Computed values

We ran r2SCAN+D3(BJ) on N (nitrogen) (#167) (remark: doubtful: two programs disagree under rev-vdW-DF2) and found that its volume per atom is 19 Å3/atom.

We ran HSE on KLiCdS2 (C2/m) and found that its volume per atom is 25 Å3/atom.

We ran MACE-MPA-0 (machine-learned potential) on La3In2Ga (#164) ((11-20) plane strained biaxially by +1.6%) and found that its volume per atom is 30 Å3/atom.

When Sn7S2Se2Te3 (#166) ((0001) plane strained biaxially by -2.4%) is calculated with GGA-PBEsol, the volume per atom is 27 Å3/atom.

When Ga2AlN2As (#156) is calculated with r²SCAN, the volume per atom is 14 Å3/atom.

When YSc2Au3 (#123) is calculated with r²SCAN, the volume per atom is 21 Å3/atom.

We ran PET-OMat-S+D3(BJ) (machine-learned potential) on ZrSn2PtSe8 (#10) (at a pressure of 4 GPa) and found that its volume per atom is 22 Å3/atom.

We ran GGA-PBEsol on HfV8Mo2W (P3m1) and found that its volume per atom is 14 Å3/atom.